Simulation summary

crystal & symmetry & system & functional & result \\
\hline
Mg2Pd9Au & P4/mmm & - & hybrid DFT (HSE06) & density of states within about 0.4 eV of the Fermi level 0.644 states/eV per atom \\
Hf2Pd2Cu2InGa & P-4m2 & neutral N interstitial, 32-atom cell & r2SCAN+D3(BJ)-ATM & density of states within about 0.4 eV of the Fermi level 0.320 states/eV per atom \\
NbMo3C2N2 & P-6m2 & neutral Mo vacancy (VMo) (next to 6 C), 32-atom cell & r2SCAN+D3(BJ)-ATM & density of states within about 0.4 eV of the Fermi level 0.341 states/eV per atom \\
Nb4GaC3 & P63/mmc & - & hybrid DFT (HSE06) & density of states within about 0.4 eV of the Fermi level 0.249 states/eV per atom \\
Co3PdNi3 & I4mm & - & BEEF-vdW & density of states within about 0.4 eV of the Fermi level 1.204 states/eV per atom; spin polarisation near the Fermi level -69.12 %; largest spin moment on one atom 1.783 μB \\
MgCu9Sn2 & C2/m & - & hybrid DFT (HSE06) & density of states within about 0.4 eV of the Fermi level 0.265 states/eV per atom \\
ZrTiTe4 & P2/m & Sn incorporated on the Ti sublattice (SnTi), 1 in 4 & r2SCAN+SOC & density of states within about 0.4 eV of the Fermi level 0.347 states/eV per atom \\
FeCoB2 & Amm2 & - & LDA+SOC & density of states within about 0.4 eV of the Fermi level 0.836 states/eV per atom; largest spin moment on one atom 0.588 μB; largest orbital moment on one atom, in size 0.006 μB \\